Q: What does r2SCAN give for La2Cu9Ti8Ru4O36 (Immm, no. 71)?
A: The calculated band gap is 0.00 eV.

Q: What does HSE06 give for AgScHfSe4 (Pm, no. 6)?
A: The calculated band gap is 1.29 eV.

Task: estimate the HSE06 result for FeAlCr2O6 (R3, no. 146).
Answer: calculated band gap 3.50 eV

Task: estimate the HSE06 result for CsTlCaSi4O10 (P-1, no. 2).
Answer: calculated band gap 5.25 eV

Q: What does r2SCAN give for MgPH (P4/nmm, no. 129)?
A: The calculated band gap is 1.29 eV.

Task: estimate the HSE06 result for TaCu3Po3Se (Pma2, no. 28).
Answer: calculated band gap 1.46 eV

Task: estimate the G0W0 with spin-orbit coupling result for ZnGeO3 (C2/c, no. 15).
Answer: calculated band gap 4.60 eV

Task: estimate the DD-r2SCANH result for Mg3BN3 (P4/mmm, no. 123).
Answer: calculated band gap 1.96 eV